DFT results

(0001) surface of α-quartz SiO2 bearing 9.7 geminal silanols per nm², with 4.2 HCl per nm² added, recoil ejection of HCl from the surface, kick to the intact HCl along the outward normal, no covalent anchoring, H sitting 0.93 Å lower than the highest atom, cell area 1.44 nm², 0 K | r²SCAN molecular dynamics (remark: not checked against measurements) | estimated outward kinetic energy Ek retained by HCl after ejection by a recoil of 0.4597 eV 0.10 eV | estimated outward kinetic energy Ek retained by HCl after ejection by a recoil of 0.7662 eV 0.45 eV